Q: What does DFT (r2SCAN) give for H at an interstitial site in amorphous In-Ga-Mg oxide (In:Ga:Mg = 1:1:1 at. ratio) (charge +1, as a hydroxyl whose O is bonded to Ga at 1.98 Å, In at 2.15 Å, Mg at 2.23 Å, with the next O 2.32 Å from H) (remark: a learned potential made the glass; this method's wavenumbers just missed their lab check)?
A: The harmonic O-H stretch wavenumber is 3586 cm-1, the O-H bond length is 0.975 Å and the Bader charge of H is 0.60 e.

Task: estimate the DFT (r2SCAN) result for H interstitial in amorphous In-Ta-O (In:Ta = 5:1) (charge -1, as a hydroxyl whose O is bonded to In at 2.07 Å, In at 2.22 Å, In at 2.46 Å, with the next O 1.55 Å from H) (remark: a learned potential made the glass; this method's wavenumbers just missed their lab check).
Answer: harmonic O-H stretch wavenumber 2770 cm-1, O-H bond length 1.012 Å and Bader charge of H 0.62 e

Q: What does DFT (r2SCAN) give for H interstitial defect in amorphous SnO2 (charge -1, as a hydroxyl whose O is bonded to Sn at 2.09 Å, Sn at 2.13 Å, with the next O 1.69 Å from H) (remark: a learned potential made the glass; this method's wavenumbers just missed their lab check)?
A: The harmonic O-H stretch wavenumber is 3178 cm-1, the O-H bond length is 0.993 Å and the Bader charge of H is 0.64 e.

Task: estimate the DFT (r2SCAN) result for H interstitial in amorphous In-W-O (In:W = 5:1) (charge +1, as a hydroxyl whose O is bonded to In at 2.13 Å, In at 2.34 Å, In at 2.40 Å, with the next O 1.64 Å from H) (remark: a learned potential made the glass; this method's wavenumbers just missed their lab check).
Answer: harmonic O-H stretch wavenumber 3065 cm-1, O-H bond length 0.998 Å and Bader charge of H 0.62 e

Q: What does DFT (r2SCAN) give for interstitial H in amorphous In-Sn-Zn oxide (In:Sn:Zn = 4:1:1) (charge -1, as a hydroxyl whose O is bonded to Zn at 2.11 Å, In at 2.24 Å, In at 2.42 Å, with the next O 2.08 Å from H) (remark: a learned potential made the glass; this method's wavenumbers just missed their lab check)?
A: The harmonic O-H stretch wavenumber is 3596 cm-1, the O-H bond length is 0.975 Å and the Bader charge of H is 0.58 e.

Task: estimate the DFT (r2SCAN) result for H interstitial in amorphous In-La-O (In:La = 5:1) (charge -1, as a hydroxyl whose O is bonded to In at 2.13 Å, In at 2.43 Å, La at 2.50 Å, with the next O 1.6 Å from H) (remark: a learned potential made the glass; this method's wavenumbers just missed their lab check).
Answer: harmonic O-H stretch wavenumber 3098 cm-1, O-H bond length 0.993 Å and Bader charge of H 0.60 e